Computed values

## Zn$_{2}$Sn$_{2}$AsSb$_{3}$ (C2), bismuth-on-antimony substitution (Bi$_{Sb}$) (site 1 of 2), site fraction 1/12
LC-ωPBE+SOC results
calculated width of the largest electronic gap close to E$_{F}$: 4.559 eV
calculated electronic gap between occupied and empty levels: 4.559 eV